First-principles data

| Compound | Symmetry | System | Method | Result |
|---|---|---|---|---|
| Sn$_{3}$SeTe$_{2}$ | I4/mmm | +5.4% shear strain between [001] and [100] | DFT (PBEsol) | mean distance to the nearest neighbour 3.021 Å; shortest distance from Se to its first shell of neighbours 2.955 Å; longest distance from Se to its first shell of neighbours 3.094 Å |
| orthorhombic plumbous chloride | - | +2.25% biaxial strain in the (010) plane, other dimensions held | DFT (r2SCAN) | mean distance to the nearest neighbour 2.839 Å; shortest distance from Cl to its first shell of neighbours 2.807 Å; longest distance from Cl to its first shell of neighbours 3.242 Å |
| ordered Hf$_{0.2}$Zr$_{0.8}$N | C2/m | +1.5% shear strain between [010] and [100] | DFT (PBE) | mean distance to the nearest neighbour 2.261 Å; shortest distance from Hf to its first shell of neighbours 2.241 Å; longest distance from Hf to its first shell of neighbours 2.270 Å |
| VNbCSi | R3m | on the lattice of TaNbCSi | DFT (r2SCAN) | mean distance to the nearest neighbour 2.282 Å; mean distance from the V site to its 3 nearest neighbours 2.078 Å |